Formula	Symmetry	Method	Remark	ΔE vs. I222 order [meV/atom]
RbKMgSnTe4	P422	revTPSS	doubtful: it includes the strain energy of another functional's geometry	10.21